Al (aluminum) (Fm-3m), substitutional-interstitial Ti-H pair (Ti on the Al site), cell with 108 lattice sites, defect–defect distance 1.79 Å, 4 bridging host atoms, H 5-fold coordinated to Al by RPBE on rescaled r2SCAN geometries (remark: not checked against measurements; takes r2SCAN's k-mesh correction, which is too large for this functional) => E_bind (> 0 attractive, < 0 repulsive) 0.245 eV
Bi adatom on a free-standing 1H-TaS2 monolayer containing a single top-layer S vacancy by rev-vdW-DF2 (remark: the same calculation in r2SCAN+rVV10 missed its lab check) => maximum binding energy over all sites, relative to the free atom (positive = bound) 2.86 eV, ETS (through-sheet penetration, free atom = 0) 2.08 eV, energy relative to bulk Bi at its deepest site -0.07 eV, energy relative to bulk Bi at the transition state for passing through 4.86 eV, relative energy of the deepest site (zero: adatom on pristine sheet) -0.48 eV, energy difference between the penetration transition state and an adatom on the pristine sheet, positive if the transition state is higher 4.45 eV
free-standing monolayer 1H-MoS2 with a 21.8°, S-S-bonded 5-7 tilt boundary and one adsorbed Li atom by HSE06+rVV10 on r2SCAN+rVV10 geometries (remark: the same calculation in r2SCAN+rVV10 missed its lab check) => maximum binding energy over all sites, relative to the free atom (positive = bound) 3.19 eV, ETS (through-sheet penetration, free atom = 0) -2.01 eV, relative energy of the deepest site (zero: adatom on pristine sheet) -1.27 eV, energy difference between the penetration transition state and an adatom on the pristine sheet, positive if the transition state is higher -0.08 eV
one platinum atom on free-standing monolayer 1H-MoS2 with one molybdenum vacancy by HSE06+rVV10 on r2SCAN+rVV10 geometries (remark: the same calculation in r2SCAN+rVV10 missed its lab check) => maximum binding energy over all sites, relative to the free atom (positive = bound) 9.00 eV, ETS (through-sheet penetration, free atom = 0) -7.97 eV, relative energy of the deepest site (zero: adatom on pristine sheet) -6.11 eV, energy difference between the penetration transition state and an adatom on the pristine sheet, positive if the transition state is higher -5.09 eV
Rh (single atom) / free-standing pristine 1L 1H-MoSe2 by rev-vdW-DF2 on r2SCAN+rVV10 geometries (remark: the same calculation in r2SCAN+rVV10 missed its lab check) => maximum binding energy over all sites, relative to the free atom (positive = bound) 3.01 eV, ETS (through-sheet penetration, free atom = 0) -1.09 eV
Cu (copper) (Fm-3m), substitutional-interstitial Cl-O pair (Cl on the Cu site), 108-atom host supercell by DFT-r2SCAN (remark: not checked against measurements) => maximum binding energy among the configurations examined (attraction positive) 0.532 eV
CuAl2 (copper dialuminide) (I4/mcm), interstitial O-O pair, θ phase, 96-atom host supercell by DFT-r2SCAN (remark: not checked against measurements) => maximum binding energy among the configurations examined (attraction positive) 0.378 eV
Ni on free-standing pristine 1L 1H-MoS2 under +6% biaxial strain (tensile) by rev-vdW-DF2 on r2SCAN+rVV10 geometries (remark: the same calculation in r2SCAN+rVV10 missed its lab check) => maximum binding energy over all sites, relative to the free atom (positive = bound) 3.68 eV, ETS (through-sheet penetration, free atom = 0) -2.21 eV
one Ti atom on free-standing monolayer 1H-MoSe2 with a vacancy of one Mo and all its six Se neighbours by r2SCAN+rVV10 (remark: this method missed its lab check; the empty opening is metastable) => maximum binding energy over all sites, relative to the free atom (positive = bound) 7.21 eV, energy relative to bulk Ti at its deepest site -2.33 eV, relative energy of the deepest site (zero: adatom on pristine sheet) -5.23 eV
one Ru atom on free-standing pristine monolayer 1H-WSe2, at 6% biaxial tension by HSE06+rVV10 on r2SCAN+rVV10 geometries (remark: the same calculation in r2SCAN+rVV10 missed its lab check) => maximum binding energy over all sites, relative to the free atom (positive = bound) 3.42 eV, ETS (through-sheet penetration, free atom = 0) -2.26 eV
one Ni atom on free-standing pristine graphene by r2SCAN+rVV10 (remark: this method missed its lab check) => maximum binding energy over all sites, relative to the free atom (positive = bound) 1.19 eV, ETS (through-sheet penetration, free atom = 0) 7.17 eV, energy relative to bulk Ni at its deepest site 3.66 eV, energy relative to bulk Ni at the transition state for passing through 12.02 eV
one Rh atom on free-standing monolayer h-BN with a single B vacancy whose 3 rim atoms are replaced by O by r2SCAN+rVV10 (remark: this method missed its lab check) => maximum binding energy over all sites, relative to the free atom (positive = bound) 1.05 eV, ETS (through-sheet penetration, free atom = 0) 0.70 eV, energy relative to bulk Rh at its deepest site 4.73 eV, energy relative to bulk Rh at the transition state for passing through 6.49 eV, relative energy of the deepest site (zero: adatom on pristine sheet) -0.05 eV, energy difference between the penetration transition state and an adatom on the pristine sheet, positive if the transition state is higher 1.70 eV
Pb/1H-WS2 free-standing monolayer with a four-S vacancy cluster made of two adjacent empty columns (one Pb atom) by r2SCAN+rVV10 (remark: this method missed its lab check) => maximum binding energy over all sites, relative to the free atom (positive = bound) 3.29 eV, ETS (through-sheet penetration, free atom = 0) 1.05 eV, energy relative to bulk Pb at its deepest site -0.18 eV, energy relative to bulk Pb at the transition state for passing through 4.15 eV, relative energy of the deepest site (zero: adatom on pristine sheet) -2.34 eV, energy difference between the penetration transition state and an adatom on the pristine sheet, positive if the transition state is higher 2.00 eV
one Mg atom on free-standing graphene with a six-atom hole (one ring) by rev-vdW-DF2 on r2SCAN+rVV10 geometries (remark: the same calculation in r2SCAN+rVV10 missed its lab check) => maximum binding energy over all sites, relative to the free atom (positive = bound) 4.76 eV, relative energy of the deepest site (zero: adatom on pristine sheet) -4.61 eV
Bi (single atom) / free-standing pristine 1L 1H-MoTe2 by HSE06+rVV10 on r2SCAN+rVV10 geometries (remark: the same calculation in r2SCAN+rVV10 missed its lab check) => maximum binding energy over all sites, relative to the free atom (positive = bound) 0.47 eV, ETS (through-sheet penetration, free atom = 0) 2.24 eV
Re single atom + V_Se(top) in free-standing 1T-PtSe2 monolayer by r2SCAN+rVV10 (remark: this method missed its lab check; a second code binds it more weakly; a lower state that displaces an atom of the sheet isn't counted) => maximum binding energy over all sites, relative to the free atom (positive = bound) 5.48 eV
one Pt atom on free-standing pristine monolayer GaSe by r2SCAN+rVV10 (remark: this method missed its lab check) => maximum binding energy over all sites, relative to the free atom (positive = bound) 5.44 eV, ETS (through-sheet penetration, free atom = 0) -3.33 eV, energy relative to bulk Pt at its deepest site 0.67 eV, energy relative to bulk Pt at the transition state for passing through 2.78 eV
one bismuth atom on free-standing monolayer 1H-MoSe2 with one molybdenum vacancy by HSE06+rVV10 on r2SCAN+rVV10 geometries (remark: the same calculation in r2SCAN+rVV10 missed its lab check) => maximum binding energy over all sites, relative to the free atom (positive = bound) 4.36 eV, ETS (through-sheet penetration, free atom = 0) -1.77 eV, relative energy of the deepest site (zero: adatom on pristine sheet) -3.97 eV, energy difference between the penetration transition state and an adatom on the pristine sheet, positive if the transition state is higher -1.38 eV
Zn single atom + V_Se(top) in free-standing 1T-PtSe2 monolayer by rev-vdW-DF2 on r2SCAN+rVV10 geometries (remark: the same calculation in r2SCAN+rVV10 missed its lab check) => maximum binding energy over all sites, relative to the free atom (positive = bound) 1.25 eV, ETS (through-sheet penetration, free atom = 0) 0.19 eV, relative energy of the deepest site (zero: adatom on pristine sheet) -1.27 eV, energy difference between the penetration transition state and an adatom on the pristine sheet, positive if the transition state is higher 0.17 eV
one Li atom on free-standing single-layer 1T-PtSe2 with one Pt atom removed by r2SCAN+rVV10 (remark: this method missed its lab check; a much deeper state that heals the lattice may be missing; a lower state that displaces an atom of the sheet isn't counted) => maximum binding energy over all sites, relative to the free atom (positive = bound) 2.87 eV, energy relative to bulk Li at its deepest site -1.25 eV, relative energy of the deepest site (zero: adatom on pristine sheet) -0.78 eV
single In atom on freestanding monolayer 1H-MoS2 with one Mo and three adjacent S atoms removed from the upper face by HSE06+rVV10 on r2SCAN+rVV10 geometries (remark: the same calculation in r2SCAN+rVV10 missed its lab check) => maximum binding energy over all sites, relative to the free atom (positive = bound) 2.79 eV, ETS (through-sheet penetration, free atom = 0) -2.25 eV, relative energy of the deepest site (zero: adatom on pristine sheet) -1.30 eV, energy difference between the penetration transition state and an adatom on the pristine sheet, positive if the transition state is higher -0.76 eV
Ir (iridium) (Fm-3m), substitutional-interstitial Al-C pair (Al on the Ir site), cell with 108 lattice sites, defect–defect distance 3.40 Å, 3 bridging host atoms, C 6-fold coordinated to Ir by DFT-r2SCAN (remark: not checked against measurements; the interaction reaches far, so further shells and periodic images may matter) => E_bind (> 0 attractive, < 0 repulsive) 0.172 eV
single Sn atom on unsupported monolayer hexagonal BN with a six-atom ring hole passivated by 6 H, one per rim atom by rev-vdW-DF2 on r2SCAN+rVV10 geometries (remark: the same calculation in r2SCAN+rVV10 missed its lab check) => maximum binding energy over all sites, relative to the free atom (positive = bound) 0.63 eV, ETS (through-sheet penetration, free atom = 0) 0.28 eV, relative energy of the deepest site (zero: adatom on pristine sheet) -0.12 eV, energy difference between the penetration transition state and an adatom on the pristine sheet, positive if the transition state is higher 0.80 eV
Ni (single atom) / free-standing pristine 1L 1H-WS2 by rev-vdW-DF2 on r2SCAN+rVV10 geometries (remark: the same calculation in r2SCAN+rVV10 missed its lab check) => maximum binding energy over all sites, relative to the free atom (positive = bound) 3.16 eV, ETS (through-sheet penetration, free atom = 0) 0.71 eV
one Cs atom on free-standing monolayer h-BN with a six-atom hole (one ring) whose 6 rim atoms each carry one H by RPBE on r2SCAN+rVV10 geometries (remark: the same calculation in r2SCAN+rVV10 missed its lab check) => maximum binding energy over all sites, relative to the free atom (positive = bound) -0.06 eV, ETS (through-sheet penetration, free atom = 0) 2.66 eV, relative energy of the deepest site (zero: adatom on pristine sheet) -0.04 eV, energy difference between the penetration transition state and an adatom on the pristine sheet, positive if the transition state is higher 2.56 eV
free-standing monolayer 1H-MoS2 with a 21.8°, Mo-Mo-bonded 5-7 tilt boundary and one adsorbed Sb atom by rev-vdW-DF2 on r2SCAN+rVV10 geometries (remark: the same calculation in r2SCAN+rVV10 missed its lab check) => maximum binding energy over all sites, relative to the free atom (positive = bound) 2.08 eV, relative energy of the deepest site (zero: adatom on pristine sheet) -1.58 eV
single K adatom on a free-standing pristine 1T-PtSe2 monolayer by r2SCAN+rVV10 (remark: this method missed its lab check) => maximum binding energy over all sites, relative to the free atom (positive = bound) 2.03 eV, energy relative to bulk K at its deepest site -1.11 eV
one Na atom on free-standing pristine monolayer 1H-MoTe2 by rev-vdW-DF2 on r2SCAN+rVV10 geometries (remark: the same calculation in r2SCAN+rVV10 missed its lab check) => maximum binding energy over all sites, relative to the free atom (positive = bound) 0.83 eV, ETS (through-sheet penetration, free atom = 0) 2.69 eV
Sc adatom on a free-standing 1H-WS2 monolayer with a V_S2 column vacancy (top and bottom S of the same column missing) by HSE06+rVV10 on r2SCAN+rVV10 geometries (remark: the same calculation in r2SCAN+rVV10 missed its lab check) => maximum binding energy over all sites, relative to the free atom (positive = bound) 4.34 eV, ETS (through-sheet penetration, free atom = 0) 0.56 eV, relative energy of the deepest site (zero: adatom on pristine sheet) -2.91 eV, energy difference between the penetration transition state and an adatom on the pristine sheet, positive if the transition state is higher 1.99 eV
one V atom on free-standing monolayer 1T-SnS2 with one S vacancy in the upper face by rev-vdW-DF2 on r2SCAN+rVV10 geometries (remark: the same calculation in r2SCAN+rVV10 missed its lab check) => maximum binding energy over all sites, relative to the free atom (positive = bound) 6.72 eV, ETS (through-sheet penetration, free atom = 0) -3.88 eV, relative energy of the deepest site (zero: adatom on pristine sheet) -1.68 eV, energy difference between the penetration transition state and an adatom on the pristine sheet, positive if the transition state is higher 1.17 eV
single K adatom on a free-standing pristine 1T-PtS2 monolayer by r2SCAN+rVV10 (remark: this method missed its lab check) => maximum binding energy over all sites, relative to the free atom (positive = bound) 2.25 eV, ETS (through-sheet penetration, free atom = 0) 4.21 eV, energy relative to bulk K at its deepest site -1.33 eV, energy relative to bulk K at the transition state for passing through 5.14 eV
one Sc atom on free-standing graphene with a hexavacancy (one ring removed) by rev-vdW-DF2 on r2SCAN+rVV10 geometries (remark: the same calculation in r2SCAN+rVV10 missed its lab check) => maximum binding energy over all sites, relative to the free atom (positive = bound) 9.55 eV, relative energy of the deepest site (zero: adatom on pristine sheet) -8.00 eV